Computed values

- Zr3N4 (zirconium(IV) nitride) in Cmcm, (001) facet: r2SCAN meta-GGA surface energy 1.4 J m⁻²
- AgAlHfSe4 in P4122, (001) surface: r2SCAN meta-GGA surface energy 0.4 J m⁻²
- SrPb2Bi in Cmcm, (041) facet: r2SCAN+rVV10 surface energy 0.4 J m⁻²
- Mg3Rh2Cu2CdSb4 in P-4m2, (112) facet: r2SCAN+rVV10 surface energy 1.2 J m⁻²